Computed values

| compound | case | theory | remark | result |
|---|---|---|---|---|
| Ti substituting for Ru at the Σ5 (210)[001] symmetric tilt grain boundary in CsCl-type RuAl | 2.51 solute atoms per nm² | PBEsol + Landauer transport | the same calculation in r2SCAN missed its lab check on pure metals' clean boundaries; the solute changed the boundary's structure; may not be converged | specific resistance added to the clean boundary's 0.85 fΩ m²; specific resistance 2.55 fΩ m²; mean electron reflection probability 77.4 %; Landauer conductance per area 0.3031 ×10¹⁵ S/m² |
| Mg solute at the Σ13(510)[001] symmetric tilt grain boundary of fcc Al | substituting for Al, 2.46 solute atoms per nm² | PBEsol + Landauer transport | the same calculation in r2SCAN missed its lab check on pure metals' clean boundaries; may not be converged | specific resistance added to the clean boundary's 0.026 fΩ m²; specific resistance 0.293 fΩ m²; mean electron reflection probability 31.0 %; Landauer conductance per area 1.056 ×10¹⁵ S/m² |
| nickel at a coherent Σ3 (111)[11̄0] twin boundary in face-centered cubic rhodium | substituting for Rh, 5.33 solute atoms per nm² | r2SCAN + Landauer transport | this method missed its lab check on pure metals' clean boundaries; what a magnetic solute adds depends strongly on the functional; the functionals differ on the solute's moment; may not be converged | specific resistance added to the clean boundary's 0.152 fΩ m²; specific resistance 0.226 fΩ m²; mean electron reflection probability 33.4 %; Landauer conductance per area 1.476 ×10¹⁵ S/m² |
| interstitial B at the Σ3 (112)[1-10] symmetric tilt grain boundary in L12 Al3Sc | 1.22 solute atoms per nm² | LAK + Landauer transport | the same calculation in r2SCAN missed its lab check on pure metals' clean boundaries; may not be converged | specific resistance added to the clean boundary's 0.16 fΩ m²; specific resistance 1.93 fΩ m²; mean electron reflection probability 52.0 %; Landauer conductance per area 0.2693 ×10¹⁵ S/m² |
| Cu at the symmetric Σ9 (114)[11̄0] tilt GB in W (bcc) | substituting for W, 2.35 solute atoms per nm² | PBEsol + Landauer transport | the same calculation in r2SCAN missed its lab check on pure metals' clean boundaries; the functionals differ widely on the added resistance; may not be converged | specific resistance added to the clean boundary's 0.010 fΩ m²; specific resistance 1.24 fΩ m²; mean electron reflection probability 54.1 %; Landauer conductance per area 0.4369 ×10¹⁵ S/m² |
| Ag at the Σ11 (332)[1-10] symmetric tilt grain boundary in bcc Mo | substituting for Mo, 4.3 solute atoms per nm² | PBEsol + Landauer transport | the same calculation in r2SCAN missed its lab check on pure metals' clean boundaries; may not be converged | specific resistance added to the clean boundary's 0.255 fΩ m²; specific resistance 1.14 fΩ m²; mean electron reflection probability 58.7 %; Landauer conductance per area 0.5148 ×10¹⁵ S/m² |
| Ni substituting for Cu at the Σ5 (310)[001] symmetric tilt grain boundary in θ-CuAl2 | 2.2 solute atoms per nm² | PBEsol + Landauer transport | the same calculation in r2SCAN missed its lab check on pure metals' clean boundaries; may include another fault beside the boundary; may not be converged | specific resistance added to the clean boundary's 0.024 fΩ m²; specific resistance 0.471 fΩ m²; mean electron reflection probability 31.0 %; Landauer conductance per area 0.6596 ×10¹⁵ S/m² |
| Ti_Al defect at the Σ9 (221)[11̄0] symmetric tilt GB in CsCl-type NiAl | 1.35 solute atoms per nm² | PBEsol + Landauer transport | the same calculation in r2SCAN missed its lab check on pure metals' clean boundaries; a lower structure may exist; may not be converged | specific resistance added to the clean boundary's 0.030 fΩ m²; specific resistance 1.09 fΩ m²; mean electron reflection probability 53.8 %; Landauer conductance per area 0.4918 ×10¹⁵ S/m² |
| Ru-doped Σ27 (115)[11̄0] symmetric tilt grain boundary in fcc Cu | substituting for Cu, 3.01 solute atoms per nm² | LAK + Landauer transport | the same calculation in r2SCAN missed its lab check on pure metals' clean boundaries; may depend on the cell's size; may not be converged | specific resistance added to the clean boundary's 0.195 fΩ m²; specific resistance 0.320 fΩ m²; mean electron reflection probability 26.5 %; Landauer conductance per area 0.8286 ×10¹⁵ S/m² |
| Cu_Ni substitutional defect at the (101) twin boundary of MnP-type NiSi | 0.99 solute atoms per nm² | LAK + Landauer transport | the same calculation in r2SCAN missed its lab check on pure metals' clean boundaries; a lower structure may exist; may not be converged | specific resistance added to the clean boundary's -0.37 fΩ m²; specific resistance 1.39 fΩ m²; mean electron reflection probability 46.1 %; Landauer conductance per area 0.3330 ×10¹⁵ S/m² |
| W substitutionals on Si sites at the (113) TB in C54 TiSi₂ | 1.4 solute atoms per nm², with a the shortest axis and c the longest | r2SCAN + Landauer transport | this method missed its lab check on pure metals' clean boundaries; may not be converged | specific resistance added to the clean boundary's 0.040 fΩ m²; specific resistance 1.72 fΩ m²; mean electron reflection probability 50.8 %; Landauer conductance per area 0.2959 ×10¹⁵ S/m² |
| Ag at the (112̄1)[11̄00] symmetric tilt boundary in hexagonal close-packed Ru | substituting for Ru, 2.39 solute atoms per nm² | PBEsol + Landauer transport | the same calculation in r2SCAN missed its lab check on pure metals' clean boundaries; may not be converged | specific resistance added to the clean boundary's 0.112 fΩ m²; specific resistance 0.510 fΩ m²; mean electron reflection probability 44.3 %; Landauer conductance per area 0.8691 ×10¹⁵ S/m² |
| asymmetric high-angle Σ27 GB in fcc Ir (35.4°) with (1 4̄ 1) and (1̄1 4̄ 5) terminating planes and interstitial C | site ranked 2 of 148 from the most stable by a learned potential, 1.06 solute atoms per nm² | LAK + Landauer transport | the same calculation in r2SCAN missed its lab check on pure metals' clean boundaries | specific resistance added to the clean boundary's 0.036 fΩ m²; specific resistance 0.686 fΩ m²; mean electron reflection probability (incident from the (1 -4 1) grain) 58.2 %; mean electron reflection probability (incident from the (-11 -4 5) grain) 57.5 %; Landauer conductance per area 0.8439 ×10¹⁵ S/m² |
| C substituting for Si at the Σ9 (221)[11̄0] symmetric tilt grain boundary of fluorite CoSi₂ | 0.79 solute atoms per nm² | LAK + Landauer transport | the same calculation in r2SCAN missed its lab check on pure metals' clean boundaries; may not be converged | specific resistance added to the clean boundary's 0.42 fΩ m²; specific resistance 2.48 fΩ m²; mean electron reflection probability 66.6 %; Landauer conductance per area 0.2690 ×10¹⁵ S/m² |